Calculated properties

slab model of the orthorhombic Pca21 HfO2 (001) surface (free-standing, 6 cation layers), polar axis c, 1×2 cell, with 2 × (OH⁻ added on the positive face and H⁺ added on the negative face), doped with 2 In for Hf and 1 O vacancy per 52 Å² cell, dopants in the outermost cation layer at the polarization's positive face; r2SCAN+rVV10 (remark: not checked against measurements; includes a lasting rearrangement of the host); mean effective coordination number of In 4.7; mean bond length of In 2.127 Å; mean Bader charge of In 1.92 e; shortest distance from In to In 3.63 Å; shortest distance from In to O vacancy 2.42 Å; mean change in the bond vectors far from the dopants 0.02 Å